When ordered Mg0.2Zn0.8O (R3m, no. 160) is calculated with PBE+D3(BJ), the volume is 12.2 Å^3/atom.